Simulation summary

compound	symmetry	system	functional	mean distance to the nearest neighbour [Å]	distance between the film's outermost nuclei [Å]	shortest distance between two atoms [Å]
AlTaO4	C2/m	(100) surface, 17.4 Å film	r2SCAN meta-GGA	1.861	15.98	1.790